SiMe3Cl adsorbed on Ge(110), with one H on each top Ge atom (not dissociated, surface concentration 0.74E14 cm-2) was studied in r²SCAN+rVV10, where its shortest adsorbate-surface H(ads)···Ge(surf) contact (non-bonded) equals 3.25 Å.